Simulation summary

When monolayer boron phosphide on a polar monolayer of CuInP2Se6 (2×2 on 1×1 cells, the polar layer strained to fit, as the polar layer's dipole switches from away from boron phosphide to toward it) is calculated with optB86b-vdW (remark: not checked against measurements; sensitive to the choice of valence shells), the ΔE per unit area is -1.40 meV/Å^2.